compound & system & functional & remark & result \\
\hline
dissociation of adsorbed CH3 into adsorbed CH2 and H on Ir(211) & - & r2SCAN+rVV10//rev-vdW-DF2 & the same calculation in rev-vdW-DF2 missed its lab check & forward activation barrier from the adsorbed reactant 0.15 eV \\
dissociation of adsorbed Al(CH3)3F into adsorbed Al(CH3)3 and F on Mo(111) & - & r2SCAN+rVV10//rev-vdW-DF2 & the same calculation in rev-vdW-DF2 missed its lab check; the saddle is mainly another motion than the bond's breaking & forward activation barrier from the adsorbed reactant 0.16 eV \\
CH3NCH2* → CH3NCH* + H* step on ruthenium/silicon-terminated CsCl-type RuSi(110) & - & r2SCAN+rVV10//rev-vdW-DF2 & the same calculation in rev-vdW-DF2 missed its lab check & forward activation barrier from the adsorbed reactant 0.64 eV; apparent activation energy relative to the gas-phase reactant -0.73 eV \\
*HCN → *CN + *H on t-MoSi2(112) (tetragonal phase, Si-terminated) & - & rev-vdW-DF2 & this method missed its lab check; the surface itself rearranges & forward activation barrier from the adsorbed reactant 1.33 eV \\
decomposition of adsorbed CC(O)O to adsorbed CO2 and adsorbed atomic carbon on the Ru(10-15) surface & - & rev-vdW-DF2 & this method missed its lab check & forward activation barrier from the adsorbed reactant 1.09 eV \\
bond-breaking step that turns adsorbed SiHI2 into adsorbed SiHI plus iodine adatom on Co/Si-terminated CoSi(100) & - & r2SCAN+rVV10//rev-vdW-DF2 & the same calculation in rev-vdW-DF2 missed its lab check; the slab's lower magnetic state isn't used & forward activation barrier from the adsorbed reactant 0.20 eV \\
CNH2_ads → CNH_ads + H_ads on aluminum-terminated RuAl(100) & - & RPBE//rev-vdW-DF2 & - & forward activation barrier from the adsorbed reactant 0.95 eV \\
dissociation of SiH4* into SiH3* and H* on the Si-terminated C54 TiSi2(111) surface precovered with 7.3 Cl atoms/nm² & surface cell area 1.36 nm² & optB88-vdW//rev-vdW-DF2 & the same calculation in rev-vdW-DF2 missed its lab check on clean surfaces' barriers; the surface itself rearranges; the layer rearranges into a lower form than its reference; the layer has a lower arrangement that the search missed; counts from the reactant's rearranged layer; the top may be too high, as its layer is in a higher form than the reactant's; may include a further rebuilding of the surface & forward activation barrier from the adsorbed reactant 0.72 eV \\
the reaction Sc(Me-amd)Cp2* → Sc(CH3NC(CH3)NCH2)Cp2* + H* on Al/Sc-terminated Al3Sc(111) & Me-amd: N,N'-dimethylacetamidinate & RPBE//rev-vdW-DF2 & the reactant is unbound in this method, so this means little & forward activation barrier from the adsorbed reactant 1.27 eV \\
Al(CH3)3(ads) → Al(CH3)2(ads) + CH3(ads) on θ-CuAl2(001) (Al-terminated, Cl precoverage 5.5 nm⁻²) & surface cell area 1.46 nm² & optB88-vdW//rev-vdW-DF2 & the same calculation in rev-vdW-DF2 missed its lab check on clean surfaces' barriers; the surface itself rearranges; the layer rearranges into a higher form than its reference, and a lower one may exist & forward activation barrier from the adsorbed reactant 0.49 eV; apparent activation energy relative to the gas-phase reactant -0.48 eV \\
the reaction CHCH(C)O* → CHCHO* + C* on Rh(211) & - & r2SCAN+rVV10//rev-vdW-DF2 & the same calculation in rev-vdW-DF2 missed its lab check; the slab's lower magnetic state isn't used & forward activation barrier from the adsorbed reactant 0.41 eV \\
the reaction P(CH3)3* → P(CH3)2* + CH3* on Cu(111) & - & optB88-vdW//rev-vdW-DF2 & the same calculation in rev-vdW-DF2 missed its lab check & forward activation barrier from the adsorbed reactant 1.71 eV; apparent activation energy relative to the gas-phase reactant 0.20 eV \\